DFT results

Mg17La2 [P63/mmc], Zn atom occupying a Mg lattice site (12-fold site), 1 out of 34 by PBE → density of states within about 0.4 eV of the Fermi energy 0.462 states/eV per atom
ordered Hf0.5Ti0.5Ge [P21/m], (010)-oriented surface, 11.4 Å thick by r²SCAN+SOC (remark: doubtful: it includes the strain energy of another functional's geometry) → surface energy 1.58 J/m2
2H-tungsten disulfide, ultrathin sheet, 1L by PW91 → calculated minimum direct band gap 1.892 eV [expt.: bulk WS2 (P63/mmc): smallest direct gap = 1.98 eV (300 K, A exciton transition energy, exciton binding not added)]
zinc-blende gallium arsenide [F-43m], (110)-oriented surface, 18.3 Å thick by PBE → surface energy 0.57 J/m2 [expt.: surface energy = 0.73 J/m² (single crystal, (110) face, indentation bend fracture)]
CoNi3 [I4/mmm], (100)-oriented surface, 3.5 Å thick by PBEsol → average distance from each atom to its closest neighbor 2.352 angstrom, film thickness t from the outermost nuclear positions 1.724 angstrom, shortest interatomic distance d_min 2.345 angstrom
BaSn [Cmcm], (100)-oriented surface, 10.7 Å thick by PBE → density of states within about 0.2 eV of the Fermi energy 0.960 states/eV per atom
ordered Cs0.5Rb0.5LaSi4 [C2] by PBEsol → density of states within about 0.4 eV of the Fermi energy 0.307 states/eV per atom, energy relative to the composition-weighted average of CsLaSi4 and RbLaSi4 in their C2221 forms 2.757 meV per atom
ordered CdS0.4Se0.4Te0.2 [I-4m2] by MACE-MPA-0 (machine-learned potential) → elastic stiffness constant C44 21.20 GPa, Hill-averaged Poisson ratio 0.354, longitudinal acoustic velocity (polycrystalline average) 3.464 km/s, transverse wave speed cT in a polycrystalline solid 1.648 km/s, θD from elastic constants 178.1 K